[r2SCAN meta-GGA] tin dioxide (space group P42/mnm, tetragonal), rutile type, tensile loading in the [001] direction, transverse and shear stresses relaxed: volume strain εV in tension at ε = 1% = 0.3 %, volume strain εV in tension at ε = 2.5% = 0.7 %, volume strain εV in tension at ε = 5% = 1.4 %, volume strain εV in tension at ε = 7.5% = 2.2 %, volume strain εV in tension at ε = 10% = 3.0 %, volume strain εV in tension at ε = 12.5% = 3.8 %
[r2SCAN meta-GGA] TiN (space group Fm-3m), in shear on (111) along [1-10], other stresses relaxed: relative volume change at 1.4% shear strain = 0.0 %, relative volume change at 3.5% shear strain = 0.1 %, relative volume change at 7% shear strain = 0.4 %, relative volume change at 10.5% shear strain = 1.0 %, relative volume change at 14% shear strain = 1.7 %, relative volume change at 17.5% shear strain = 2.6 %
[r2SCAN meta-GGA] NbN (space group Fm-3m), under a constant hydrostatic pressure of 4 GPa, in tension along [111], other stresses relaxed, stress and strain counted from the hydrostatic state (remark: in r2SCAN the structure is unstable, or nearly so, even before it's strained): volume strain εV in tension at ε = 30% = 10.0 %, volume strain εV in tension at ε = 32.5% = 11.3 %, volume strain εV in tension at ε = 35% = 13.0 %, volume strain εV in tension at ε = 37.5% = 14.8 %, volume strain εV in tension at ε = 40% = 16.5 %, volume strain εV in tension at ε = 42.5% = 18.3 %
[r2SCAN meta-GGA] ZrN (space group Fm-3m), in compression along [100], other stresses relaxed (remark: past the first instability in r2SCAN): (V − V0)/V0 at 14% strain in compression = -8.4 %, (V − V0)/V0 at 16% strain in compression = -9.3 %, (V − V0)/V0 at 18% strain in compression = -9.9 %, (V − V0)/V0 at 20% strain in compression = -10.5 %, (V − V0)/V0 at 22% strain in compression = -10.4 %, (V − V0)/V0 at 23% strain in compression = -8.6 %
[r2SCAN meta-GGA] Cu (space group Fm-3m), ordered alloy with S on 1 of 16 Cu sites, neutral Cu15S cell of symmetry Im-3m, in tension along [110], other stresses relaxed: volume strain εV in tension at ε = 10% = 1.4 %
[r2SCAN meta-GGA] indium phosphide (space group F-43m, cubic), ordered substitutional alloy with Be occupying 1/8 of the In sites, cell formula In7BeP8, SG F-43m, charge 0, shear plane (111), shear direction [11-2], other σij = 0: relative volume change at 21% shear strain = -1.4 %, relative volume change at 24.5% shear strain = -1.9 %, relative volume change at 28% shear strain = -2.5 %, relative volume change at 31.5% shear strain = -3.2 %, relative volume change at 35% shear strain = -3.9 %, relative volume change at 38.5% shear strain = -4.7 %
[r2SCAN meta-GGA] ruthenium (space group Fm-3m, cubic), under equibiaxial tensile strain in the (100) plane, relaxed along the normal (remark: run without spin, though a magnetic state lies lower at the highest stress): relative volume change at 0.8% biaxial strain = 0.8 %, relative volume change at 2% biaxial strain = 2.1 %, relative volume change at 4% biaxial strain = 4.3 %
[r2SCAN meta-GGA] Mo (space group Im-3m), ordered alloy with Zr on 1 of 16 Mo sites, neutral Mo15Zr cell of symmetry Pm-3m, in tension along [100], other stresses relaxed: volume strain εV in tension at ε = 1% = 0.5 %, volume strain εV in tension at ε = 2.5% = 1.2 %, volume strain εV in tension at ε = 5% = 2.4 %, volume strain εV in tension at ε = 7.5% = 3.6 %, volume strain εV in tension at ε = 10% = 4.6 %, volume strain εV in tension at ε = 11.2% = 5.0 %
[r2SCAN meta-GGA] cobalt aluminide (space group Pm-3m, cubic), under (112)[-1-11] shear, all other stress components relaxed: relative volume change at 21% shear strain = 1.8 %, relative volume change at 24.5% shear strain = 2.2 %, relative volume change at 28% shear strain = 2.6 %, relative volume change at 31.5% shear strain = 2.9 %, relative volume change at 35% shear strain = 3.3 %
[r2SCAN meta-GGA] GaN (space group P63mc), ordered alloy with In on 1 of 4 Ga sites, wurtzite structure, neutral Ga3InN4 cell of symmetry P3m1, In fills whole (0001) planes, in shear on (10-10) along [-12-10], other stresses relaxed: relative volume change at 1.4% shear strain = 0.0 %, relative volume change at 3.5% shear strain = 0.0 %, relative volume change at 7% shear strain = -0.1 %, relative volume change at 10.5% shear strain = -0.3 %, relative volume change at 14% shear strain = -0.5 %, relative volume change at 17.5% shear strain = -0.8 %
[r2SCAN meta-GGA] aluminum arsenide (space group F-43m, cubic), under equibiaxial tensile strain in the (110) plane, relaxed along the normal: relative volume change at 12% biaxial strain = 20.7 %, relative volume change at 14% biaxial strain = 24.7 %, relative volume change at 16% biaxial strain = 29.0 %, relative volume change at 18% biaxial strain = 33.2 %, relative volume change at 20% biaxial strain = 37.7 %, relative volume change at 22% biaxial strain = 42.3 %
[r2SCAN meta-GGA] MgF2 (space group P42/mnm), rutile-type structure, in shear on (010) along [001], other stresses relaxed: relative volume change at 21% shear strain = 0.5 %, relative volume change at 24.5% shear strain = 0.6 %, relative volume change at 28% shear strain = 0.7 %, relative volume change at 31.5% shear strain = 0.7 %, relative volume change at 35% shear strain = 0.8 %, relative volume change at 37.1% shear strain = 1.0 %
[r2SCAN meta-GGA] hafnium (space group P63/mmc, hexagonal), under (10-10)[-12-10] shear, all other stress components relaxed: relative volume change at 1.4% shear strain = 0.0 %, relative volume change at 3.5% shear strain = 0.0 %, relative volume change at 7% shear strain = 0.1 %, relative volume change at 8.8% shear strain = 0.1 %, relative volume change at 10.5% shear strain = 0.1 %, relative volume change at 11.2% shear strain = 0.1 %
[r2SCAN meta-GGA] CuPd (space group Pm-3m), in tension along [100], other stresses relaxed (remark: past the first instability in r2SCAN): volume strain εV in tension at ε = 7.5% = 0.5 %, volume strain εV in tension at ε = 8.8% = 0.5 %, volume strain εV in tension at ε = 10% = 0.5 %
[r2SCAN meta-GGA] W (space group Pm-3n), A15 structure, in shear on (011) along [100], other stresses relaxed: relative volume change at 1.4% shear strain = 0.0 %, relative volume change at 3.5% shear strain = 0.0 %, relative volume change at 7% shear strain = 0.1 %, relative volume change at 10.5% shear strain = 0.3 %, relative volume change at 14% shear strain = 0.5 %, relative volume change at 17.5% shear strain = 0.8 %
[r2SCAN meta-GGA] dimolybdenum carbide (space group Pbcn, orthorhombic), ζ-Fe2N type, a < c < b, (010)[100] shear, other stresses relaxed: relative volume change at 1.4% shear strain = 0.0 %, relative volume change at 3.5% shear strain = 0.1 %, relative volume change at 7% shear strain = 0.3 %, relative volume change at 10.5% shear strain = 0.6 %, relative volume change at 14% shear strain = 1.0 %